First-principles data

At the r2SCAN level, Gd3Pd6Sb5 (space group Pmmn) shows a saturation magnetization of 0.28 T and a Fermi-level spin polarization of -3 %.
At the r2SCAN+rVV10 level, K4NaPa3S8 (space group R-3m) shows a saturation magnetization of 0.11 T and a Fermi-level spin polarization of 100 %.
At the r2SCAN level, Sr2MgSbO6 (space group Fm-3m) shows a saturation magnetization of 0.091 T and a Fermi-level spin polarization of -91 %.
According to r2SCAN, Ba8NiAu2Zn (space group P2/m) has a saturation magnetization of 0.006 T and a Fermi-level spin polarization of 3 %.
At the r2SCAN level, ThMn12-type LaFe12 shows a saturation magnetization of 2.00 T and a Fermi-level spin polarization of -53 %.
According to r2SCAN+U, KPbCrF6 (potassium lead chromium fluoride) (space group P-31c) has a saturation magnetization of 0.24 T.
According to r2SCAN, Pa2IrS6 (protactinium iridium sulfide) (space group P2_1/c) has a saturation magnetization of 0.064 T and a Fermi-level spin polarization of 100 %.
At the r2SCAN level, Zr4PdZn3 (space group P4/mmm) shows a saturation magnetization of 0.063 T and a Fermi-level spin polarization of 5 %.
According to r2SCAN, CaBePu2N4 (calcium beryllium plutonium nitride) (space group Cmcm) has a saturation magnetization of 0.86 T and a Fermi-level spin polarization of 100 %.
At the r2SCAN level, EuAg intermetallic (space group Pnma) shows a saturation magnetization of 1.49 T and a Fermi-level spin polarization of 34 %.
According to r2SCAN+rVV10, GdNiBr (space group P-3m1) has a saturation magnetization of 1.13 T and a Fermi-level spin polarization of 46 %.
At the r2SCAN level, Cs2Cu3AcF12 (cesium copper actinium fluoride) (space group R-3m) shows a saturation magnetization of 0.16 T and a Fermi-level spin polarization of -100 %.